LAK predicts that tetragonal Zr₂MoGe₂ (space group P4/mbm, tetragonal) has a calculated energy band gap of 0.00 eV.

GGA-PBEsol predicts that a Zn atom occupying a Cu lattice site (site 3 of 3) in orthorhombic Y₂Cu₄SnGe₃ (space group C222, orthorhombic) (1 out of 12) has a unit-cell parameter a of 5.802 Å, a b-axis lattice constant of 5.801 Å, a unit-cell parameter c of 10.35 Å, a mean dopant–neighbour distance over the 5 closest atoms of 2.586 Å and a change in average atomic volume of 0.950 %.